AgBeAuSiTe4 in I-4, No. 82; hybrid DFT (HSE06); E_form: -0.2 eV atom⁻¹
cadmium silicon arsenide in Pmc2_1, No. 26; HSEsol; E_form: -0.1 eV atom⁻¹ [experiment: CdSiAs2 (I-42d): formation enthalpy = -74.5 kJ/mol]
ordered ZrTe0.25S2.75 in Pm, No. 6; r²SCAN+rVV10; E_form: -1.3 eV atom⁻¹
Ca3CdTe2Br4 in R3m, No. 160; HSE06+D3; E_form: -1.8 eV atom⁻¹